Simulation summary

Formula	Functional	Remark	Dissociation energy at 0 K [eV]
cleavage of the HfF(NH3)–F bond in gas-phase HfF2(NH3)	r2SCAN-D4//ωB97X-D3(BJ)	not checked against measurements; the spin-orbit correction may lower a closed shell slightly too much	6.84
the gas-phase dissociation Ni(O)H → NiO + H	r2SCAN-D4//ωB97X-D3(BJ)	not checked against measurements; a ground state's spin is unsure	2.05